Crystal; Symmetry; System; Theory; Work function [eV]
Mo3Ir intermetallic; Pm-3n; (110) facet; r2SCAN; 4.30
YZr2N2 (yttrium zirconium nitride); Immm; (103) facet; r2SCAN; 2.96